Simulation summary

Calculations on an O vacancy (charge +2; 5.5 Å into the amorphous HfO2 from the interface; nearest its centre are O at 1.3 Å, Hf at 2.1 Å and Hf at 2.2 Å) in a stack of a-HfO$_2$-coated a-In$_3$GaZn$_2$O$_8$ with PBEsol on HSE06 geometries (remark: atoms' shifts narrowly missed their lab check; one small model of the interface; includes a wider rearrangement of the stack; atoms move off their sites) yield a defect-induced O 1s core-level binding-energy shift without final-state effects, for an individual atom 1.3 Å from the defect centre of 0.89 eV, a defect-induced Hf 4f core-level binding-energy shift without final-state effects, for an individual atom 2.1 Å from the defect centre of 0.29 eV, a defect-induced Hf 4f core-level binding-energy shift without final-state effects, for an individual atom 2.2 Å from the defect centre of 0.56 eV, a defect-induced O 1s core-level binding-energy shift without final-state effects, for an individual atom 2.3 Å from the defect centre of 0.35 eV, a defect-induced O 1s core-level binding-energy shift without final-state effects, for an individual atom 2.5 Å from the defect centre of 0.40 eV and a defect-induced Hf 4f core-level binding-energy shift without final-state effects, for an individual atom 2.7 Å from the defect centre of 0.17 eV.